With RPBE//rev-vdW-DF2, we obtain for NH<sub>3</sub>/Ru(10-15) with 1.8 EtCp nm⁻² preadsorbed (surface cell area 1.69 nm²) (remark: the same calculation in rev-vdW-DF2 missed its lab check on clean surfaces; the clean surface's cell may differ in width) a change in adsorption energy from the clean surface (positive if weaker) of 0.57 eV.
With rev-vdW-DF2, we obtain for Ir(MeCp)(cod) adsorbed on Ir(211) precovered with 7.7 CO per nm² (1.82 nm² cell, cod: 1,5-cyclooctadiene) (remark: this method missed its lab check on clean surfaces; an adsorbate's ring lies on the surface, and has nearly left its metal; it binds differently on the clean surface) a change in adsorption energy from the clean surface (positive if weaker) of 3.00 eV.
With optB88-vdW//rev-vdW-DF2, we obtain for AlH(CH<sub>3</sub>)<sub>2</sub>(ads) on RuAl(100) (Al-term., 11.2 CO/nm² preadsorbed) (surface cell area 1.07 nm²) (remark: the same calculation in rev-vdW-DF2 missed its lab check on clean surfaces; an adsorbed state may be short-lived; it binds differently on the clean surface) a change in adsorption energy from the clean surface (positive if weaker) of 1.54 eV.
Calculations on AlH(CH<sub>3</sub>)<sub>2</sub>(ads) on Al<sub>3</sub>Ta(110) (Al-term., 8.6 CH<sub>3</sub>O/nm² preadsorbed) (surface cell area 1.4 nm²) with RPBE//rev-vdW-DF2 (remark: the same calculation in rev-vdW-DF2 missed its lab check on clean surfaces; the surface itself rearranges; the layer rearranges into a higher form than its reference, and a lower one may exist; an adsorbed state may be short-lived; the layer has a lower arrangement that the search missed; it binds differently on the clean surface) yield a change in adsorption energy from the clean surface (positive if weaker) of 1.54 eV.
Calculations on H<sub>2</sub>O_ad on the rhodium (111) facet already bearing Cp ligands at a surface density of 1.9 nm⁻² (surface cell area 1.57 nm²) with r²SCAN+rVV10//rev-vdW-DF2 (remark: the same calculation in rev-vdW-DF2 missed its lab check on clean surfaces; the slab's lower magnetic state isn't used; the clean surface's cell may differ in width; it binds differently on the clean surface) yield a change in adsorption energy from the clean surface (positive if weaker) of 0.17 eV.
With RPBE//rev-vdW-DF2, we obtain for SiHI<sub>2</sub> on Si-terminated tetragonal MoSi<sub>2</sub>(112) in the presence of preadsorbed bromine (6.5 × 10¹⁴ atoms/cm²) (surface cell area 1.24 nm²) (remark: the same calculation in rev-vdW-DF2 missed its lab check on clean surfaces; the surface itself rearranges; the layer rearranges into a higher form than its reference, and a lower one may exist; an adsorbed state may be short-lived; the layer has a lower arrangement that the search missed) a change in adsorption energy from the clean surface (positive if weaker) of 1.92 eV.
With RPBE//rev-vdW-DF2, we obtain for Sc(Me-amd)Cp2 adsorbed on Al/Sc-terminated Al3Sc(111) precovered with 15.3 Al per nm² (2.03 nm² cell, Me-amd: N,N'-dimethylacetamidinate) (remark: the same calculation in rev-vdW-DF2 missed its lab check on clean surfaces; the surface itself rearranges; the layer rearranges into a higher form than its reference, and a lower one may exist; the clean surface was searched harder than the layer) a change in adsorption energy from the clean surface (positive if weaker) of 0.18 eV.
Calculations on Al(CH<sub>3</sub>)<sub>3</sub>_ad on the molybdenum (110) facet already bearing Cp ligands at a surface density of 2.3 nm⁻² (surface cell area 1.75 nm²) with optB88-vdW//rev-vdW-DF2 (remark: the same calculation in rev-vdW-DF2 missed its lab check on clean surfaces; an adsorbed state may be short-lived; it may split as it lands; the clean surface's cell may differ in width) yield a change in adsorption energy from the clean surface (positive if weaker) of 0.15 eV.